With EV93, we obtain for an isolated sheet of AlSiTe in R-3m (2-layer slab) a calculated minimum direct band gap of 1.754 eV.
With r2SCAN, we obtain for the Sc2Hf3N4 (10-11) surface in P-3m1 (5.4 Å thick film) a vacuum work function of 3.3 eV.
With rVV10, we obtain for Hf2Ti2SnS10 in C2/m (remark: doubtful) an average electron effective mass of 0.74 m0.
Calculations on Co6GaAl5 in Cmmm with PBEsol yield a density of electronic states g(E) within roughly 0.4 eV on either side of the Fermi level of 0.518 states/eV per atom, an arithmetic mean of the Voigt and Reuss shear moduli of 115.9 GPa, a Hill Young's modulus E_H of 290.4 GPa, a ν_H of 0.253, a v_L (polycrystal) of 7.149 km/s and a transverse sound velocity v_t of the polycrystalline aggregate of 4.113 km/s.
Calculations on Ge substituting for C in rock-salt ZrC in Fm-3m (1 in 16) with HSE06 yield a density of electronic states g(E) within roughly 0.4 eV on either side of the Fermi level of 0.119 states/eV per atom.
Calculations on the NbFe4Pt5 (110) surface in P4/mmm (7.7 Å thick film) with r2SCAN yield a density of electronic states g(E) within roughly 0.2 eV on either side of the Fermi level of 0.858 states/eV per atom, a spin polarization near the Fermi level of -46.52 % and a maximum local spin moment of 3.434 Bohr magnetons.
Calculations on Ta substituting for Ti in Ti2Si3C5 in I-4m2 (1 in 10) with HSE06 (remark: doubtful: the k-mesh, or the interpolation on it, may be too coarse) yield a calculated largest energy gap near the Fermi level of 0.912 eV, a net spin magnetic moment per cell of 0.000 Bohr magnetons and a maximum local spin moment of 0.000 Bohr magnetons.
Calculations on a neutral In-site vacancy (site 4 of 4) in ordered In0.5Ga0.5S0.375Se0.625 in P3m1 (pure-element reservoirs, 48-atom supercell) with SevenNet-0+D3(BJ) (machine-learned potential) yield an energy of formation of 2.5 eV.
Calculations on the Ir2CoNi (100) surface in I-4m2 (7.2 Å thick film) with r2SCAN (remark: doubtful: the reference from which the result counts may be unsound) yield a surface energy of 2.4 J m-2.
Calculations on neutral O in an interstitial position in MoMnIr2 in P4/mmm (32 atoms per supercell) with PBEsol (remark: doubtful: the result may have an error that comes from the set-up or the analysis) yield a maximum local spin moment of 1.617 Bohr magnetons.
With PBEsol, we obtain for the Nb2IrSi2 (100) surface in P4/mbm (9.2 Å thick film) a density of electronic states g(E) within roughly 0.2 eV on either side of the Fermi level of 0.667 states/eV per atom.
Calculations on a neutral Pd-site vacancy (site 1 of 2) in Nb12Pd3In in Pmmm (pure-element reservoirs, 32-atom supercell) with PET-OMAD-S (machine-learned potential) yield an energy of formation of 3.5 eV.
With PBEsol, we obtain for a W-for-Y substitution in zircon-type YVO4 (1 of 6 replaced) (remark: doubtful) a net spin magnetic moment per cell of 0.720 Bohr magnetons and a maximum local spin moment of 0.229 Bohr magnetons.
Calculations on the Fe2Ir5Ni2 (100) surface in C2/m (10.5 Å thick film) with HSE06 (remark: not the ground state) yield a calculated band-gap energy of 0.0 eV.
Calculations on a neutral Ce vacancy (21-fold site) in CeNiB4 in I4/mmm (24-atom cell, from the pure elements) with N12 (remark: doubtful: it includes the strain energy of another functional's geometry) yield an energy of formation of 5.9 eV.
Calculations on the (010) surface of Na3HoCl6 in P21/c (3.6 Å film) with PBEsol yield a magnetization M of 0.4 Bohr magnetons per atom.